With DD-PBE0 on HSE06 geometries, we obtain for a vacant Sr site next to an interstitial H atom in antiferrodistortive SrTiO3 (charge 0, spin 1/2, about C1 symmetry, nucleus: Sr with 12 O at 2.56 to 2.93 Å, 2.93 Å from the atom with the most spin) (remark: this charge is never the stable one; some of the distortion may be the host's own; the isotropic part lacks core polarization) an isotropic HFC of ⁸⁷Sr of 3.75 MHz and an axial part (A∥ − A_iso)/2 of the ⁸⁷Sr hyperfine interaction of -0.15 MHz.
Calculations on the reaction HfCl4 → HfCl3* + Cl* at a full inhibitor layer of methanethiol (bound by MeSH → CH3S* + ½ H2; 8.1 per nm²) on clean tungsten (110) surface (in-plane cell area 1.48 nm²) with r2SCAN+rVV10 (remark: other bonds change too; the inhibitors move aside, over an unknown barrier) yield a q_Bader of the reacting W atom at the transition state of 0.32 e, a q_Bader of the reacting Hf atom at the transition state of 2.35 e and a q_Bader of the reacting Cl atom at the transition state of -0.66 e.
Calculations on S at the O position in trigonal LiNbO3 (under the most favourable growth conditions for the dopant, Δμ_S = -0.02 eV and Δμ_O = -2.63 eV relative to the elemental phases) with r2SCAN with HSE06 band edges (remark: not checked against measurements) yield a ΔEf(q = +4) with the Fermi energy at the VBM of -8.35 eV, a ΔEf(q = +3) with the Fermi energy at the VBM of -5.22 eV, a ΔEf(q = +2) with the Fermi energy at the VBM of -3.59 eV, a ΔEf(q = +1) with the Fermi energy at the VBM of -0.52 eV, a ΔEf(q = 0) with the Fermi energy at the VBM of 1.72 eV and a defect formation energy at mid-gap of 1.44 eV.
With RPBE + dilute-defect thermodynamics, we obtain for a vacant Lu site in orthorhombic lutetium silicide (LuSi) in Cmcm (remark: not checked against measurements) a low-temperature effective formation energy at exact stoichiometry of 1.85 eV.